Simulation summary

According to DFT-r2SCAN, MgRuGa (space group I4mm) has a formation energy of -0.26 eV/atom.
At the r²SCAN+rVV10 level, Mg2Hg3S5 (space group I-4m2) shows a formation energy of -0.78 eV/atom.
At the DFT-r2SCAN level, tetragonal LuNiBC (space group P4/nmm, No. 129) shows a formation energy of -0.64 eV/atom.
At the r²SCAN+rVV10 level, SrMg (space group Pm-3m) shows a formation energy of -0.05 eV/atom.